Simulation summary

formula & system & theory & result \\
\hline
tetragonal ZrO$_{2}$ (P42/nmc) with cation sites 3.12% occupied by Sn and O sites 3.12% vacant, uncompensated & zero external stress, random alloy modelled by one Zr$_{31}$SnO$_{62}$ SQS & r2SCAN+rVV10 & mean Bader net atomic charge on tin 0.49 e; mean Bader net atomic charge on zirconium 2.68 e; mean Bader net atomic charge on oxygen -1.35 e \\
Sn-doped t-HfO$_{2}$ (P42/nmc, 3.12% Sn on cation sites) & zero external stress, random alloy modelled by one Hf$_{31}$SnO$_{64}$ SQS & r2SCAN+rVV10 & mean Bader net atomic charge on tin 2.59 e; mean Bader net atomic charge on hafnium 2.74 e; mean Bader net atomic charge on oxygen -1.37 e \\
Sn-doped polar orthorhombic ZrO$_{2}$ (Pca2₁) with Sn on 25% of cation sites & zero external stress, random alloy modelled by one Zr$_{24}$Sn$_{8}$O$_{64}$ SQS & r2SCAN+rVV10 & mean Bader net atomic charge on tin 2.59 e; mean Bader net atomic charge on zirconium 2.69 e; mean Bader net atomic charge on oxygen -1.33 e \\
Sn-doped monoclinic HfO$_{2}$ (P21/c) with 3.12% of cation sites doped and uncompensated O vacancies on 1.56% of O sites & zero external stress, random alloy modelled by one Hf$_{31}$SnO$_{63}$ SQS & r2SCAN+rVV10 & mean Bader net atomic charge on tin 1.48 e; mean Bader net atomic charge on hafnium 2.72 e; mean Bader net atomic charge on oxygen -1.36 e \\